DFT results

compound  symmetry  case  functional  remark  CBM effective mass [m0]  experimental value
diamond (C)  -  biaxial ε_∥ = -3%, (001) plane  PBE  -  0.40  unstrained C (diamond, Fd-3m): electron mass = 0.386 m_e (single crystal, conductivity, time-resolved cyclotron resonance)
PbSe  -  sheet  LAK  -  0.14  -
rhombohedral ordered Cd0.2Zn0.8S  R3m  -  r²SCAN  -  0.19  -
monoclinic BiSb3Se4Te2  Pm  biaxial ε_∥ = -1.5%, (001) plane  TPSS  doubtful  0.12  -
trigonal ScGe2SbTe5  P3m1  -  GLLB-SC  -  0.32  -
trigonal ordered Si0.5Ge0.5  P3m1  at 4 gigapascals  GLLB-SC  -  0.31  -
Mg3Zn2O5  R-3m  at 2 GPa  r2SCAN+rVV10  -  0.36  -
monoclinic Ga2AlAs3  Cc  -  PBE  -  0.06  -
HfS3  P21/m  +3% biaxial strain in the (001) plane  PBE+D3(BJ)  -  0.65  -
tetragonal YSc2InN4  P4mm  at 5 gigapascals  revPBE  -  0.27  -
SnC2O6  C2  +2.25% shear strain between [001] and [010]  PBEsol  -  0.66  -
monoclinic ordered AlAs0.75Sb0.25  Cm  -  PBEsol  -  0.11  -